Task: estimate the DFT (PBEsol) result for BeNi₂V(112̄3) [P6₃/mmc] (nonmagnetic calculation).
Answer: work function 4.50 eV

Q: What does HSE06 hybrid DFT give for TaAlCa₄O₈ [P2₁/c]?
A: The calculated E_gap is 5.28 eV.

Q: What does HSE06, as a correction to r2SCAN+rVV10 give for the (001) surface of SrH2S4 [P-1]?
A: The HSE06 E_vac − E_VBM at the most stable surface is 5.98 eV and the depth of the HSE06 conduction band minimum below the vacuum level is 3.43 eV.

Q: What does r2SCAN meta-GGA give for Bi₈Co₇Zr₈ [F4̄3m]?
A: The density is 9.94 g/cm³, the ΔE vs. competing phases is 43 meV per atom, the cohesive energy Ec is 4.59 eV/atom and the density of states at the Fermi level is 0.34 per eV per atom.